Calculated properties

| crystal | symmetry | system | functional | remark | result | measured |
|---|---|---|---|---|---|---|
| AuPt(110) surface | P4/mmm | film thickness 12.1 Å | DFT (PBE) | doubtful: the k-mesh, or the interpolation on it, may be too coarse | density of states N(E) averaged over approximately E_F ± 0.2 eV 0.922 states/eV per atom | - |
| TiGe | P63/mmc | - | r2SCAN meta-GGA | - | N(E_F) 0.226 states/eV per atom; Fermi velocity averaged over the Fermi surface 3.561 10⁵ m/s | - |
| CoMnCaP2 | I-4m2 | - | PET-OMat-S (machine-learned potential) | - | single-crystal elastic constant C44 77.28 GPa; Hill-averaged Poisson ratio 0.138; longitudinal acoustic velocity (polycrystalline average) 5.890 km s⁻¹; aggregate shear-wave velocity V_S 3.818 km s⁻¹; θ_D from the mean sound velocity 508.3 K | - |
| Ga2Li2TeSe3 | Fmm2 | - | DFT (PBEsol) | doubtful | conduction-band effective mass 0.15 m_e | - |
| In2Te5 | Cmc21 | sheet, 2 layers | r2SCAN+D4 | - | valence band maximum below the vacuum level 5.2 eV | - |
| β-iron monoboride | Pnma | - | RPBE | - | calculated band gap 0.0 eV | band gap 0 eV (a metal, no gap) |
| Ni2PtFe | Cmmm | palladium on the nickel site, 6.25% Pd doping | DFT (PBEsol) | - | unit-cell parameter a 5.138 angstrom; unit-cell parameter b 7.202 angstrom; lattice parameter c 2.629 angstrom; mean distance between the dopant and its 12 nearest neighbours 2.625 angstrom; lattice volume change on a per-atom basis 1.250 % | - |
| Ta2BP(11-20) surface | R-3m | film thickness 10.0 Å | r2SCAN meta-GGA | - | work function 4.4 eV | - |